Calculated properties

Compound, Space group, System, Functional, Remark, Result
the reaction CoCp2* → Co(Cp)* + (Cp)* on Al/Co-terminated CoAl(110), -, -, harmonic transition-state theory on rev-vdW-DF2, this method missed its lab check on barriers; the program warned about an electronic state; the saddle has no imaginary mode on a rigid slab; DFT didn't follow the whole path, log10 k_fwd (s⁻¹) at 200 °C 2.9; log10 k_fwd (s⁻¹) at 300 °C 4.6; log10 k_fwd (s⁻¹) at 400 °C 5.7
H interstitial in amorphous In-Ga-Zn-O (In:Ga:Zn = 10:1:1), -, "177-atom supercell, sample 1, EF at the CBM, referenced to ½H2", r2SCAN, a learned potential made the glass; not checked against measurements, "formation energy at the most stable site in charge state +1 -1.93 eV; lowest formation energy over sites at charge -1, considering only hydride configurations at -1 1.02 eV"
pristine m-WO3(001), -, "ordered monolayer of the thiol C6H6S (R-SH → RS* + H*, R = phenyl, H* on a surface anion)", BEEF-vdW on rev-vdW-DF2 geometries, "not checked against measurements; a small difference, which magnifies errors; at one density or more, protons moved, so the layer isn't quite the equation's product", "ΔE per added molecule (1.84 → 3.69 molecules/nm², ΔE < 0 favorable) -0.5 eV"
gaseous CoCl2(NCMe), -, NCMe: acetonitrile, ωB97M-V//PBE0-D3(BJ), -, electronic ground-state spin multiplicity 4
AlN, P6_3mc, "recoil event initiated on the nitrogen sublattice, hexagonal wurtzite lattice, struck atom bound to 4 aluminum atoms, cell of 192 atoms at 0 K, knocked in the [-0.37 1 -0.63 0.32] direction, 20° from heading straight for a bonded atom, initial line of flight missing the aluminum atom 1.8 Å ahead by 0.7 Å", r2SCAN molecular dynamics, -, peak kinetic energy of any non-PKA atom (11.9 eV recoil) 4.6 eV; peak kinetic energy of any non-PKA atom (17.2 eV recoil) 6.9 eV; peak kinetic energy of any non-PKA atom (20.6 eV recoil) 8.4 eV; peak kinetic energy of any non-PKA atom (24.8 eV recoil) 10.1 eV; peak kinetic energy of any non-PKA atom (29.7 eV recoil) 12.1 eV; peak kinetic energy of any non-PKA atom (35.7 eV recoil) 14.3 eV
ZnInGaO4, R3m, Cr incorporated on the Zn sublattice, r2SCAN with HSE06 band edges, a further charge may be stable; this method missed its lab check, lower end of the stable charge-state range 0.00 e
supported Ru6 cluster on SiO2(101) in the α-cristobalite phase (NH2 density 4.9 nm⁻²), -, "lowest-energy geometry found, no chemical reaction with the support", r2SCAN+rVV10, "this method missed its lab check; may include a change of the surface itself; rests on an intact structure that is metastable against reacting with the surface; the surface is metastable, as it has a lower form", energy required to break up into separate 3- and 3-atom clusters on the surface 5.09 eV
β-Si3N4, -, "Zn incorporated on the Si sublattice, total spin moment of 1 μB in the -1 charge state and 0 μB in the -2 charge state", HSE06, such values missed their lab check, photoluminescence linewidth at 0 K for recombination of a conduction-band electron with the defect in charge state -1 0.64 eV; emission bandwidth at 0 K for hole capture by a center of charge -2 0.53 eV
gaseous NbMe2, -, name: dimethylniobium, CCSD(T)//ωB97X-D3(BJ), not checked against measurements, vertical ionization potential 6.92 eV; ionization energy (adiabatic) 6.69 eV
Si–N bond cleavage by F⁻ in the silicon nitride cluster model Si(NH2)2F-NHSiH3 in aqueous solution, -, "plus 2 explicit H2O, etchant conc. 1 M, proceeding associatively on a path other than the lowest found", PBE0-D3(BJ)/SMD//B3LYP-D4, this method missed its lab check; ωB97M-V's Si-N barriers are far below those from measured etch rates, "overall free-energy barrier ΔG‡ (25 °C, largest climb from the reactants or any earlier minimum) 75.1 kJ/mol"
reaction Mo((CH3)3CN)(N(CH3)2)2* → Mo(N(CH3)2)2* + (CH3)3CN* on Mo(111), -, -, harmonic transition-state theory on RPBE//rev-vdW-DF2, a lower minimum than the products' lies just after the saddle, base-10 logarithm of the per-site reverse rate constant in s⁻¹ at 300 °C and unit coverages 10.3
gas-phase dissociative electron attachment e⁻ + YCl2(NEtMe) → YCl2 + NEtMe⁻, -, -, ωB97M-V//ωB97X-D3(BJ), not checked against measurements, "Eth (thermochemical, 0 K) 3.23 eV"